Calculated properties

According to PBE0-D3(BJ), the gas-phase reaction TiEt2 → TiEt + Et has a R(Ti-C_LG) in the reactant, LG = leaving group of 2.090 Å, a Wiberg-Mayer bond order to the leaving group (total) of 0.78, a k_rel (relaxed force constant) of the bond undergoing dissociation of 182 N/m, a Bader charge of the leaving ligand in the reactant of -0.59 e and an electronic dissociation energy with fragments kept at their geometries in the reactant of 271 kJ mol⁻¹.